Computed values

compound  space group  theory  DOS(E<sub>F</sub>) [per eV per atom]
Zn<sub>2</sub>RhCa<sub>2</sub>  #71  r2SCAN  0.44
Tl<sub>2</sub>HgS  #160  r2SCAN+rVV10  0.099
In<sub>2</sub>Pd<sub>6</sub>Sr<sub>3</sub>  #229  r2SCAN  0.42
Zr<sub>2</sub>ScK<sub>3</sub>S<sub>6</sub>  #12  r2SCAN  0.41